Calculated properties

crystal  case  theory  remark  result
amorphous SiO2 with 4.1 OH/nm²  reaction O-H* + MoCl5 → O-MoCl4* + HCl at a full inhibitor layer of phenylphosphonic acid (bound by PhPO3H2 + OH* → PC6H6O3* + H2O; 3.4 per nm²), less one molecule per cell,, at a gas pressure of 10 Pa, in a 1.45 nm² simulation cell  transition-state theory on rev-vdW-DF2//r2SCAN+rVV10  not checked against measurements; from a constrained structure, not a true saddle; one patch of a glass that a learned potential made; the slab has a lower form; with estimated vibrations  log10(k/s⁻¹) from the adsorbed state at 400 °C -4.5
amorphous Si3N4 with 4.3 NH2 and 4.3 NH per nm²  reaction N-H* + HfCp(NMe2)3 → N-Hf(C5H5)(NMe2)2* + HNMe2 (HfCp(NMe2)3 = (cyclopentadienyl)tris(dimethylamido)hafnium) at a full inhibitor layer of pivalic acid (bound by tBuCOOH + NH2* → C5H9O2* + NH3; 3.4 per nm²), 1.16 nm² cell, gas at 10 Pa  transition-state theory on ωB97M-V//r2SCAN+rVV10  not checked against measurements; from a constrained structure, not a true saddle; its edge-sharing tetrahedra may be unusually reactive; one patch of a glass that a learned potential made; the slab has a lower form; with estimated vibrations  log10(k/s⁻¹) from the adsorbed state at 250 °C -85.5